Calculated properties

crystal  space group  case  functional  work function [eV]
HgSb2  I4_1/amd, tetragonal  (1 1 0) surface, 6.2 Å film  PBEsol  4.5
In3Y4Mg  -  (100) film, about 10 Å thick ({110} on the underlying cubic axes), with Pb for the outermost In  PBEsol  3.7